Simulation summary

Si (space group Fd-3m), ordered alloy with Bi on 1 of 16 Si sites, neutral Si15Bi cell of symmetry F-43m, in shear on (111) along [11-2], other stresses relaxed / RPBE (remark: not checked against measurements; another distortion may set in much earlier; earlier instabilities weren't tested) / ideal shear strength (first peak of the true stress): 6.10 GPa / engineering shear strain at the peak stress: 35 % / change in the ideal shear strength from the pure host's: -21.9 %
gas-phase dissociative electron attachment e⁻ + OsMe3 → OsMe2 + CH3⁻ / r2SCAN-D4//ωB97X-D3(BJ) (remark: not checked against measurements) / thermochemical threshold energy at 0 K: 2.72 eV